At the optB88-vdW level, Zn2Cd4S5Se (P1) (remark: doubtful: it includes the strain energy of another functional's geometry) shows an enthalpy of mixing ΔH_mix from the C222 end members Zn6S5Se and Cd6S5Se of 6.247 meV atom⁻¹.